Calculated properties

GaN, As_{N}–Li_{Ga} complex by HSE (remark: As_N–Li_Ga(+2) can rearrange into a lower defect; As_N–Li_Ga(+2) has rearranged away from the named sites; As_N–Li_Ga can rearrange into a lower defect) → net spin moment at charge +2 0 μ_B
monoclinic ZrO2, Ti_{Zr} center by HSE (remark: the host may rearrange around Ti_Zr(+2)) → net spin moment at charge +2 2 μ_B